Calculated properties

NaGaTe2 (C2/c) / r²SCAN+rVV10 / ΔEf -0.68 eV/atom
tetragonal BaSrScGaSnO₃ (P4/nmm) / r²SCAN / ΔEf -2.42 eV/atom
Ca2Al2Ge2Te (P3m1) / r²SCANh / ΔEf -0.85 eV/atom
hexagonal WRu₃ (P6₃/mmc) / r²SCAN / atomic volume 14.1 A^3/atom
trigonal Li₁₃ScHf₅N₁₂ (P31m) / r²SCAN / magnetic moment 0.00 μ_B/atom
rock-salt MnN(100) surface (Fm3̄m) / RPBE / RPBE ΔE_ads(*H) 0.07 eV / RPBE adsorption energy of OH 0.49 eV / RPBE adsorption energy difference ΔE_H − ΔE_OH -0.43 eV
trigonal GdNi₃ (P3m1) / r²SCAN / magnetic moment 1.64 μ_B/atom [measured: GdNi3 (R-3m): saturation moment per atom 1.64 μB (probably not fully saturated)]
cubic SnWO₄ (P2₁3) / HSE06 / calculated electronic band gap 4.98 eV [measured: band gap 2.6 eV (β, cubic)]
Mg10Ni5Sc4O21 (C2/m) / r²SCAN+U / atomic volume 10.0 A^3/atom
trigonal GeSb₂Br₂ (P3̄m1) / HSE06 / calculated electronic band gap 0.98 eV
tetragonal Sr₃Ca(O₂)₄ (P4/mmm) / HSE06 / calculated electronic band gap 4.74 eV
tetragonal Ni₁₁Ge₂Se₄ (P4mm) / r²SCAN+rVV10 / E_exf per unit area 30.9 meV Å⁻²
Nb4N5 (I4/m), (001) surface / r²SCAN (remark: on (001), with the saddle 0.27 eV below the gas) / r2SCAN activation energy for NH₃ dissociation from the gas phase 0.00 eV
orthorhombic BaAcAgTe₃ (Pnma), neutral tellurium vacancy, Te-rich / r²SCAN+rVV10 / E_form 3.30 eV
orthorhombic Li₂LaOs₂O₇ (Cmc2₁) / r²SCAN / largest site-resolved magnetic moment 1.03 μB / magnetisation μ0M 0.00 T / energy of the lowest non-ferromagnetic order relative to the ferromagnetic state -83 meV per magnetic atom
orthorhombic VS (Pmmn) / r²SCAN / magnetic moment 0.00 μ_B/atom
orthorhombic SrCa₂O₃ (Fddd) / r²SCAN / K0 107 GPa
triclinic Sb₂Si₂O₇ (P1̄) / r²SCAN / ρ 4.38 g/cc / formation energy ΔEcp relative to the most competing phases 29 meV atom⁻¹ / E_coh 5.38 eV/atom
cubic MnSc₂O₄(100) surface (Fd3̄m) / r²SCAN+U / surface energy 1.33 J m⁻²
monoclinic MgScHfN₃(131) surface (C2/m) / r²SCAN / surface energy 1.36 J m⁻²
trigonal HfMo₂O₈ (P3̄m1) / HSE06 / magnetic moment 0.00 μ_B/atom
NaLa4Pd15 (R-3m) / r²SCAN / atomic volume 18.0 A^3/atom
tetragonal Ti₃Ag₂ZnGa₆(113) surface (P4/mmm), slab: large / RPBE / RPBE ΔE_ads(*H) -0.21 eV
Ni2Si4O11 (P1) / r²SCAN+U / ΔEf -2.37 eV/atom